a-InGaZnO4 at a low density of 5.53 g/cm³, O atom (bonded to 2 In and 1 Ga; 3.84 Å from the defect) at an O vacancy (charge 0; the missing O was bonded to 4 In; nearest metals In at 2.0 Å, In at 2.1 Å, In at 2.5 Å, In at 2.5 Å and Ga at 3.5 Å) by LAK on r2SCAN geometries (remark: such values missed their lab check; a learned potential made the glass) -> quadrupole coupling C_Q of ¹⁷O 4.91 MHz